r2SCAN gives Y3Rh4Ge4 (Immm) an interband ε2 (0.5 eV) of 38, an interband ε2 (0.75 eV) of 32, an interband ε2 (1 eV) of 33, an interband ε2 (1.25 eV) of 33, an interband ε2 (1.5 eV) of 24 and an interband ε2 (2 eV) of 17.
r2SCAN predicts that CaAu2Ga3 (C2/m) has an interband ε2 (0.5 eV) of 104, an interband ε2 (0.75 eV) of 71, an interband ε2 (1 eV) of 50, an interband ε2 (1.25 eV) of 35, an interband ε2 (1.5 eV) of 25 and an interband ε2 (2 eV) of 23.